Calculated properties

The reaction O-[C3H9Si]* + Hf(NMe2)4 → O-Hf(NMe2)3* + [C3H9Si]NMe2 (Hf(NMe2)4 = tetrakis(dimethylamido)hafnium) at a full inhibitor layer of (dimethylamino)trimethylsilane (bound by SiMe3(NMe2) + H* → SiC3H9* + C2H7N; 3.4 per nm²), less one molecule per cell, on amorphous InGaZnO4 with 6.9 OH per nm² (1.16 nm² cell, gas at 10 Pa) was studied in transition-state theory on r2SCAN+rVV10 (remark: not checked against measurements; one patch of a glass that a learned potential made; the slab has a lower form; with estimated vibrations), where its log10 of the net rate per site in s⁻¹ at 150 °C, ignoring competing reactions equals -27.4, its log10 of the net rate per site in s⁻¹ at 250 °C, ignoring competing reactions equals -23.4 and its log10 of the net rate per site in s⁻¹ at 350 °C, ignoring competing reactions equals -20.7.

The reaction Ru(dmbd)(CO)3 → Ru(dmbd)(CO)2* + CO* (Ru(dmbd)(CO)3 = tricarbonyl(2,3-dimethylbutadiene)ruthenium) at a full inhibitor layer of aniline (bound by aniline → C6H6N* + ½ H2; 4.5 per nm²), less one molecule per cell, on pristine TiN(100) (in-plane cell area 1.78 nm², pressure of the gas 10 Pa) was studied in transition-state theory on optB88-vdW//r2SCAN+rVV10 (remark: not checked against measurements; the product can fall back, so it assumes a further step that takes 1 s; with estimated vibrations), where its log10 of the net rate per site in s⁻¹ at 150 °C, ignoring competing reactions equals -21.6, its log10 of the net rate per site in s⁻¹ at 250 °C, ignoring competing reactions equals -20.6 and its log10 of the net rate per site in s⁻¹ at 350 °C, ignoring competing reactions equals -19.9.

The reaction SiMe2Cl2 → SiC2H6* + Cl* + Cl* (SiMe2Cl2 = dichlorodimethylsilane) on bare Ru(0001) (1.01 nm² cell, gas at 10 Pa) was studied in transition-state theory on optB88-vdW//r2SCAN+rVV10 (remark: r2SCAN+rVV10 missed its lab check on sticking probabilities; with estimated vibrations), where its log10 of the net rate per site in s⁻¹ at 150 °C, ignoring competing reactions equals 1.8, its log10 of the net rate per site in s⁻¹ at 250 °C, ignoring competing reactions equals 1.4, its log10 of the net rate per site in s⁻¹ at 350 °C, ignoring competing reactions equals 1.2 and its log10 of the net rate per site in s⁻¹ at 450 °C, ignoring competing reactions equals 1.1.

Within transition-state theory on HSE06-D3(BJ)//r2SCAN+rVV10, the reaction [C6H6N]* + AlMe2(OiPr) → Me* + [C6H6N]AlMe(OiPr) (AlMe2(OiPr) = isopropoxodimethylaluminium) at a full inhibitor layer of aniline (bound by aniline + OH* → C6H6N* + H2O; 4.5 per nm²) on a-Al2O3 with a surface OH coverage of 7.2 per nm² (in-plane cell area 1.11 nm², pressure of the gas 10 Pa) (remark: not checked against measurements; a higher saddle may lie on the way; an unconfirmed saddle; one patch of a glass that a learned potential made; the slab has a lower form; with estimated vibrations) is found to have a log10 of the net rate per site in s⁻¹ at 150 °C, ignoring competing reactions of -32.7, a log10 of the net rate per site in s⁻¹ at 250 °C, ignoring competing reactions of -27.5 and a log10 of the net rate per site in s⁻¹ at 350 °C, ignoring competing reactions of -23.9.

Within transition-state theory on optB88-vdW//r2SCAN+rVV10, the reaction O-H* + MoO2Cl2 → O-MoO2Cl* + HCl at a full inhibitor layer of pivalic acid (bound by tBuCOOH + OH* → C5H9O2* + H2O; 2.8 per nm²), less one molecule per cell, on a-SiO2 with a surface OH coverage of 4.1 per nm² (in-plane cell area 1.45 nm², pressure of the gas 10 Pa) (remark: not checked against measurements; one patch of a glass that a learned potential made; the slab has a lower form; with estimated vibrations) is found to have a log10 of the net rate per site in s⁻¹ at 250 °C, ignoring competing reactions of -0.8, a log10 of the net rate per site in s⁻¹ at 400 °C, ignoring competing reactions of -0.9 and a log10 of the net rate per site in s⁻¹ at 550 °C, ignoring competing reactions of -0.9.

The reaction O-H* + Hf(MeCp)2Me2 → O-Hf(MeCp)2Me* + CH4 (Hf(MeCp)2Me2 = dimethylbis(methylcyclopentadienyl)hafnium) at a full inhibitor layer of (dimethylamino)trimethylsilane (bound by SiMe3(NMe2) + H* → SiC3H9* + C2H7N; 2.5 per nm²), less one molecule per cell, on amorphous HfO2 with 6.7 OH per nm² (1.19 nm² cell, gas at 10 Pa) was studied in transition-state theory on r2SCAN+rVV10 (remark: not checked against measurements; one patch of a glass that a learned potential made; other bonds change too; with estimated vibrations), where its log10 of the net rate per site in s⁻¹ at 150 °C, ignoring competing reactions equals -7.6, its log10 of the net rate per site in s⁻¹ at 250 °C, ignoring competing reactions equals -6.7 and its log10 of the net rate per site in s⁻¹ at 350 °C, ignoring competing reactions equals -6.1.

The reaction [C5H9O2]* + MoCl5 → Cl* + [C5H9O2]MoCl4 at a full inhibitor layer of pivalic acid (bound by tBuCOOH + NH2* → C5H9O2* + NH3; 3.4 per nm²), less one molecule per cell, on amorphous Si3N4 with 4.3 NH2 and 4.3 NH per nm² (1.16 nm² cell, gas at 10 Pa) was studied in transition-state theory on HSE06-D3(BJ)//r2SCAN+rVV10 (remark: not checked against measurements; its edge-sharing tetrahedra may be unusually reactive; its electronic state is in doubt; one patch of a glass that a learned potential made; the slab has a lower form; with estimated vibrations), where its log10 of the net rate per site in s⁻¹ at 250 °C, ignoring competing reactions equals -21.5, its log10 of the net rate per site in s⁻¹ at 400 °C, ignoring competing reactions equals -17.2 and its log10 of the net rate per site in s⁻¹ at 550 °C, ignoring competing reactions equals -14.4.

Within transition-state theory on r2SCAN+rVV10, the reaction Ru(EtCp)2 → C14H17Ru* + H* (by C-H scission; Ru(EtCp)2 = bis(ethylcyclopentadienyl)ruthenium) at a full inhibitor layer of butanethiol (bound by BuSH → C4H9S* + ½ H2; 6.1 per nm²), less one molecule per cell, on bare Cu(111) surface (in-plane cell area 1.48 nm², pressure of the gas 10 Pa) (remark: not checked against measurements; an unconfirmed saddle; assumes that the H is carried off; with estimated vibrations) is found to have a log10 of the net rate per site in s⁻¹ at 150 °C, ignoring competing reactions of -18.6, a log10 of the net rate per site in s⁻¹ at 250 °C, ignoring competing reactions of -15.2 and a log10 of the net rate per site in s⁻¹ at 350 °C, ignoring competing reactions of -12.8.